dissociation step *Mo(CO)6 → *Mo(CO)5 + *CO on O/Mo(110) with 4.6 O atoms per nm² already on the surface, 1.75 nm² cell; RPBE//rev-vdW-DF2; activation energy from the adsorbed reactant 0.40 eV; ETS relative to the gas-phase reactant -1.26 eV; coverage-induced shift of the transition-state energy from its clean-surface value, both relative to the gas phase 0.88 eV
ZrO2 in the tetragonal P42/nmc structure with Sc replacing 6.25% of the cations, charge-balanced by vacancies on 1.56% of the O sites, clamped to the polar phase's (111) plane at +2% biaxial strain, in its own lowest orientation, one quasi-random Zr30Sc2O63 cell; r2SCAN+rVV10 (remark: this method missed its lab check; the tetragonal cell is distorted, and is tetragonal only on average); orientationally averaged static dielectric constant, clamped cell 33.7; clamped out-of-plane static dielectric constant, with the fourfold axis tilted about 55° from the normal 27.6; ε_min^S (static, smallest principal value) 19.8; middle principal static relative permittivity at fixed strain 34.1; greatest principal value of the static relative permittivity tensor at zero strain change 47.1
gaseous Al(iBu)2⁻, anion of: diisobutylaluminium; ωB97M-V//ωB97X-D3(BJ); ground-state 2S + 1 value 1
SrTiO3 perovskite, (111) film clamped to the lattice of SrMoO3, space group Cc, pseudocubic axes a ≤ b ≤ c; PBEsol on r2SCAN+rVV10 geometries (remark: this method missed its lab check; functionals give different space groups); a-axis high-frequency permittivity ε∞ 5.95; electronic dielectric constant ε∞ along b 6.04; optical permittivity ε∞ along c 6.06
a-InGaZnO (In:Ga:Zn = 1:3:2), H atom (neighbours Ga at 1.62 Å (which has 3 O), Ga at 1.84 Å (3 O); nearest O at 2.83 and 2.90 Å) at an O vacancy holding one H (charge 0; as H on metal; the missing O was bonded to 2 Ga and 1 Zn; nearest metals Ga at 1.8 Å, Ga at 1.9 Å, Zn at 2.6 Å, Ga at 3.5 Å and Zn at 3.6 Å); HSE06 on r2SCAN geometries (remark: a learned potential made the glass; this form is never the stable one in HSE06); l = 0 component of the spin population in the atom's PAW augmentation sphere 0.002 electrons
perovskite-phase SrTiO3 with Na occupying 1 of the Sr sites and F occupying 1 of the O sites in 8 formula units, lowest arrangement found, stress-free, space group Cm; GGA-PBEsol (remark: not checked against measurements); lowest Γ-point optical phonon frequency (40-atom cell, no LO-TO splitting) 47 cm⁻¹; frequency of the highest zone-center optical mode (40 atoms per cell, no LO/TO splitting) 825 cm⁻¹
an O vacancy in a stack of amorphous HfO2 between Ti3AlC(001) electrodes, 7.0 Å from the electrode's outer plane at interface 1, in the amorphous HfO2, at a site bonded to 4 Hf, 7.2×10¹³ per cm²; r²SCAN (remark: one site in one model); ΔN_Bader of the electrode due to the defect (positive for electrons gained) -0.02; minimum Hf–Hf separation across the vacancy 3.27 Å
alpha-aluminium oxide, Ge–vacancy defect pair (Ge_Al–V_O), charge -2, spin 1/2, about C1 symmetry, nucleus: Al with 5 O at 1.84 to 2.03 Å, 2.68 Å from the atom with the most spin; PBEsol on HSE06 geometries (remark: the isotropic part lacks core polarization); isotropic component of the aluminum-27 hyperfine interaction 83.6 MHz; b(²⁷Al) = (A∥ − A_iso)/2 5.81 MHz
aqueous Si-N bond-breaking etch reaction between two HF molecules and the Si(NH2)2F-NHSiH3 cluster model of SiN_x, 3 further explicit waters, etchant at 1 mol/L, its parts already together, associative path; ωB97M-V/SMD//B3LYP-D4 (remark: this method missed its lab check); relative electronic energy of intermediate 3 (adduct, separated reactants as zero) -208.4 kJ mol⁻¹; electronic energy of the fourth transition state relative to the separated reactants (2 H transfers) -148.9 kJ/mol; electronic energy of the fourth intermediate (an adduct) with respect to the isolated reactants -177.5 kJ mol⁻¹; ΔE_elec(separated reactants → TS5, Si–N bond breaking) -142.3 kJ mol⁻¹; electronic energy of the post-reaction complex with respect to the separated reactants -236.8 kJ mol⁻¹
reaction Rh(cyclo[CCH2CH2CHCHCH2CH2CH])(acac)* → Rh(acac)* + cyclo[CCH2CH2CHCHCH2CH2CH]* on Rh(211), acac: acetylacetonate; r2SCAN+rVV10//rev-vdW-DF2 (remark: this method puts whole depositions too far uphill; the slab's lower magnetic state isn't used); ΔEr (each adsorbed species calculated separately) -0.42 eV
MnBr(CO)2⁺ + CO + 2e⁻ channel in electron ionization of gas-phase MnBr(CO)3; PBE0-D3(BJ)//ωB97X-D3(BJ) (remark: not checked against measurements); thermochemical threshold Eth(0 K) 7.91 eV
gas-phase ion-pair formation e⁻ + Si(CH2tBu)Cl3 → Si(CH2tBu)Cl2⁺ + Cl⁻ + e⁻; PBE0-D3(BJ)//ωB97X-D3(BJ) (remark: not checked against measurements); thermochemical threshold Eth(0 K) 7.98 eV
β-Ga2O3(010), hydroxylated, terminal OH 5.8 nm⁻², bridging OH 5.8 nm⁻², reaction O-H* + ZnCl2 → O-ZnCl* + HCl (first ligand exchange), 1.37 nm² cell; transition-state theory on rev-vdW-DF2//r2SCAN+rVV10 (remark: r2SCAN+rVV10 missed its lab check on barriers; a higher saddle may lie on the way; a lower path may exist; the saddle covers only a later part of the step); log10 of the number of barrier crossings per second per free site from the gas at 1 Torr, 400 °C 4.2; decadic logarithm of the kinetic constant in 1/s from the starting configuration of the reaction path at 100 °C 0.4; decadic logarithm of the kinetic constant in 1/s from the starting configuration of the reaction path at 200 °C 3.1; decadic logarithm of the kinetic constant in 1/s from the starting configuration of the reaction path at 300 °C 4.9; decadic logarithm of the kinetic constant in 1/s from the starting configuration of the reaction path at 400 °C 6.1
HfO2 (Pca21), As on O's site, on the 4a site with 3 Hf + 1 O neighbours at a mean 2.21 Å; DD-RSH-CAM (remark: a further charge may be stable; this method missed its lab check); maximum stable charge state 5 e; lowest charge state that is stable -1 e
substitutional N at the O site in low-density amorphous InGaZnO4 (ρ = 5.24 g/cm³), at an O site originally bonded to Zn at 1.86 Å, Zn at 1.89 Å, In at 2.05 Å, Fermi level at the conduction band minimum, against ½N2 and ½O2; HISS (remark: a learned potential made the glass; not checked against measurements, and a related check on crystals missed; one site in one model); defect formation energy, q = +1 6.36 eV; defect formation energy, q = -1 3.75 eV
ZrReSi (P-62m), r2SCAN structure; LAK + Boltzmann transport with a constant mean free path (remark: the same calculation in r2SCAN missed its lab check; so anisotropic that a polycrystal's value can lie far from the mean); low-field Hall coefficient R0 for H ∥ a at T = 295 K 10.6 ×10⁻¹⁰ m³/C; initial slope dρ_H/dB of the ordinary Hall resistivity at 295 K for B ∥ c (negative if electron-like) 34.6 ×10⁻¹⁰ m³/C; directionally averaged low-field Hall coefficient R0 at T = 295 K 18.6 ×10⁻¹⁰ m³/C
Zr2Ga (I4/mcm), r2SCAN structure; r2SCAN+SOC + Boltzmann transport with a constant mean free path (remark: the same calculation in r2SCAN missed its lab check); low-field Hall coefficient R0 for H ∥ a at T = 295 K 0.737 ×10⁻¹⁰ m³/C; initial slope dρ_H/dB of the ordinary Hall resistivity at 295 K for B ∥ c (negative if electron-like) 3.62 ×10⁻¹⁰ m³/C; directionally averaged low-field Hall coefficient R0 at T = 295 K 1.70 ×10⁻¹⁰ m³/C
clean AlN(10-10) slab, C atom (bonded to 3 H and Ga; one of 2 alike) of intact adsorbed GaMe3, coverage 1.08 per nm²; r2SCAN ΔSCF on r2SCAN+rVV10 geometries (remark: its lab check passed, but had no case like this; partly dissociated, with a bond stretched by over 18%; at best metastable, as a reacted form is lower); C 1s XPS binding energy referred to the vacuum level of the surface before adsorption and calibrated to a single measured peak 288.43 eV
the gas-phase dissociative electron attachment e⁻ + Mo(EtCp)H2 → MoH2⁻ + EtCp; PBE0-D3(BJ)//ωB97X-D3(BJ) (remark: not checked against measurements); thermochemical threshold Eth(0 K) 2.37 eV
extra Rh atom in hydrogenated amorphous silicon carbide (SiC:H) with 42% H, charge +3, mean over cells' lowest sites; r²SCAN (remark: this method missed its lab check; the glass is a bond-switching model; charge or spin leaves the guest in some cells); shortest interatomic distance from Rh 1.96 Å
low quartz (silicon(IV) oxide), Cu on the Si site (Cu_Si), charge -1, spin 1, about C2 symmetry, nucleus: Cu with 4 O at 1.81 to 1.82 Å, part of the defect and with the most spin; HSE (remark: transition-metal guests' couplings missed their lab check; the orbital term is left out, and may be large); ⁶³Cu anisotropic hyperfine constant b (A∥ = a + 2b) 49.4 MHz
NiSi (nickel monosilicide) (Pnma), randomly distributed Si vacancies, 6.2 per 100 lattice sites, or 12% of the Si sites; r2SCAN on PBEsol geometries (remark: many defects may have changed form on relaxing; a cell changed shape, which a film might not allow); DOS at EF 0.30 states/(eV atom)
gas-phase reaction InCl2(OMe) → InHCl2 + HCHO; CCSD(T)//PBE0-D3(BJ) (remark: not checked against measurements); ΔH‡_298K for a single step 140.0 kJ mol⁻¹
abstraction reaction ScCl3 + H → ScCl2 + HCl in the gas phase; ωB97M-V//ωB97X-D3(BJ) (remark: this method missed its lab check on transition metals' reaction enthalpies); reaction enthalpy ΔHr (298 K) 55.3 kJ mol⁻¹; ΔG_rxn (100 °C, 1 bar) 44.1 kJ mol⁻¹; ΔG_rxn (200 °C, 1 bar) 41.4 kJ mol⁻¹; ΔG_rxn (300 °C, 1 bar) 39.0 kJ mol⁻¹; ΔG_rxn (400 °C, 1 bar) 36.8 kJ mol⁻¹
adsorbed RuH2(PF3)4 on Ru(0001); RPBE//rev-vdW-DF2 (remark: the same calculation in rev-vdW-DF2 missed its lab check; an adsorbed state has a lower form, perhaps behind a barrier; some starts fell apart, so it may be short-lived); binding energy to the surface (negative if bound) 0.80 eV; reaction energy to form it from solid ruthenium and gaseous HF, PH3 and H2 -4.92 eV
CHCHCCH adsorbed on Si-terminated hexagonal MoSi2(10-11); RPBE//rev-vdW-DF2 (remark: the same calculation in rev-vdW-DF2 missed its lab check); ΔE_form (ref. CH4(g) and H2(g)) 5.27 eV
gaseous ZrEtCl2⁻, rearranged, anion of: dichloro(ethyl)zirconium; ωB97M-V//ωB97X-D3(BJ) (remark: a ground state's spin is unsure); ground-state 2S + 1 value 1
gaseous ScCp3, name: tris(cyclopentadienyl)scandium; binary-encounter-Bethe (BEB) theory on Hartree-Fock orbitals with an ωB97M-V threshold (remark: not checked against measurements; Hartree-Fock's electronic state may differ from DFT's); electron-impact total ionization cross section (TICS) at 8 eV 0.318 Å²; electron-impact total ionization cross section (TICS) at 10 eV 1.79 Å²; electron-impact total ionization cross section (TICS) at 12 eV 4.09 Å²; electron-impact total ionization cross section (TICS) at 15 eV 7.40 Å²; electron-impact total ionization cross section (TICS) at 20 eV 14.6 Å²; electron-impact total ionization cross section (TICS) at 30 eV 25.5 Å²
gaseous Cu(N2), name: (dinitrogen)copper; CCSD(T)//ωB97X-D3(BJ) (remark: not checked against measurements); first vertical ionization energy 7.60 eV; IE_ad 6.63 eV; E(neutral) − E(anion) with both at the neutral equilibrium geometry 1.20 eV; adiabatic EA 1.25 eV; VDE (anion) 1.26 eV
Si–N bond cleavage by F⁻ in the silicon nitride cluster model SiF3-N(SiH3)2 in aqueous solution, 3 further explicit waters, etchant at 1 mol/L, associative path; ωB97M-V/SMD//B3LYP-D4 (remark: this method missed its lab check; ωB97M-V's Si-N barriers are far below those from measured etch rates); contribution of the gas-phase electronic energy to Δ‡G at T = 25 °C 146.1 kJ mol⁻¹; continuum solvation contribution to the Gibbs energy of activation at 25 °C -86.2 kJ mol⁻¹; ΔZPE‡ at 25 °C -9.3 kJ mol⁻¹; thermal enthalpy contribution to the Gibbs free energy of activation at 25 °C -8.9 kJ mol⁻¹; entropic contribution (−TΔS‡) to the Gibbs free energy of activation at 25 °C 19.3 kJ mol⁻¹
freestanding corundum-type Al2O3 (α phase, R-3c) nanosheet with (0001) faces and a thickness of 7 cation layers, indexed on a 4.8 × 4.8 × 13.0 Å cell, 2×2 cell, bare, doped with 1 Y for Al per 78 Å² cell, dopants in the middle layers; PBEsol on r2SCAN+rVV10 geometries (remark: not checked against measurements); solution energy (taking up bixbyite Y2O3 and giving off corundum) 2.514 eV per Y; magnitude of the change in the vacuum-level step ΔE_vac due to doping 0.36 eV
AlPt (P213), self-supporting film (orientation (111), thickness 0.56 nm), 8 atomic layers, unlike faces with the top one Pt-terminated and cut 0.87 Å above the next Al layer, 300 K, current along [10-1]; PBEsol + non-self-consistent spin-orbit coupling on rescaled r2SCAN geometries (remark: not checked against measurements); ballistic conductance per unit width 2.79 G₀/nm; ballistic conductance per unit cross-sectional area 0.385 ×10¹⁵ S/m²; conductance per unit cross section relative to bulk in the ballistic limit 1.93; bulk-normalized conductivity (CRTA, same τ as bulk) 1.31